{"compound": "1L-hafnium nitride chloride/1L-In2Se3-oct", "method": "r²SCAN+rVV10 with HSE06 band edges", "remark": "this method failed a lab check: barrier for holes", "hole barrier from In2Se3-oct into HfNCl [eV]": 0.576}
{"compound": "1L-platinum disulfide/1L-PtTeS", "method": "r²SCAN+rVV10 with HSE06 band edges", "remark": "this method failed a lab check: barrier for holes", "hole barrier from PtTeS into PtS2 [eV]": 0.469}